Calculations on the Pb$_{\mathrm{Mo}}$ defect (site 2 of 4) in TaMo$_{15}$ (Pm$\bar{3}$m) (1 in 30) with HSE06 yield a substitutional energy of 2.1 eV.